{"formula": "Bi3SbSe3Te3", "sg": "Pm", "case": "sheet, 1 layer", "xc": "LDA", "hole effective mass (harmonic mean over directions) [m₀]": 0.478}